Simulation summary

1. ordered Hf0.5Zr0.5O2 [Pc], Y on the Hf site (Y_Hf), polar orthorhombic phase, Hf and Zr in alternate (001) planes, charge +1, spin 1, about C1 symmetry, nucleus: O with 2 Hf at 2.06 to 2.12 Å and 1 Zr at 2.19 Å, 2.72 Å from the atom with the most spin: hybrid DFT (HSE06) (remark: a lower, rearranged state exists; the defect's images may have set the spin's place) isotropic ¹⁷O hyperfine constant A_iso -2.77 MHz, anisotropic ¹⁷O hyperfine coupling constant b (A∥ = a + 2b) -3.27 MHz, ¹⁷O NQCC 1.09 MHz, EFG asymmetry parameter η 0.68, net unpaired spin inside the atomic Voronoi polyhedron 0.036 electrons, net s-electron spin within the atom's projector augmented-wave sphere 0.001 electrons
2. HfSiO4 [I41/amd], Fe on Hf's site, charge -2, spin 2, about D2d symmetry, nucleus: O with 1 Si at 1.63 Å and 2 Hf at 2.08 to 2.32 Å, 4.56 Å from the atom with the most spin, mean of 4 alike: hybrid DFT (HSE06) isotropic ¹⁷O hyperfine constant A_iso -0.45 MHz, anisotropic ¹⁷O hyperfine coupling constant b (A∥ = a + 2b) -0.16 MHz, ¹⁷O NQCC -2.85 MHz, EFG asymmetry parameter η 0.71, net unpaired spin inside the atomic Voronoi polyhedron 0.001 electrons, p-orbital spin population in the atom's PAW sphere 0.001 electrons
3. monoclinic gallium(III) oxide, Ca–Cl complex (Ca_Ga–Cl_O), charge +2, spin 1, on the Ga site with 4 O at a mean 1.84 Å and the O site with 3 Ga at a mean 1.91 Å, about C1 symmetry, nucleus: O with 2 Ga at 1.89 to 2.00 Å and 1 Ca at 2.18 Å, with the most spin: hybrid DFT (HSE06) isotropic ¹⁷O hyperfine constant A_iso -26.6 MHz, anisotropic ¹⁷O hyperfine coupling constant b (A∥ = a + 2b) -62.6 MHz, ¹⁷O NQCC -13.2 MHz, EFG asymmetry parameter η 0.62, net unpaired spin inside the atomic Voronoi polyhedron 0.826 electrons, net s-electron spin within the atom's projector augmented-wave sphere 0.013 electrons
4. hafnia [Pca21], C–Y complex (C_O–Y_Hf), charge 0, spin 1/2, on the O site with 4 Hf at a mean 2.18 Å, about C1 symmetry, nucleus: O with 1 C at 1.44 Å and 4 Hf at 2.16 to 2.74 Å, 1.44 Å from the atom with the most spin: PBEsol on HSE06 geometries (remark: the electron may be partly the host's own) isotropic ¹⁷O hyperfine constant A_iso -4.27 MHz, anisotropic ¹⁷O hyperfine coupling constant b (A∥ = a + 2b) -17.8 MHz, ¹⁷O NQCC -7.22 MHz, net unpaired spin inside the atomic Voronoi polyhedron 0.107 electrons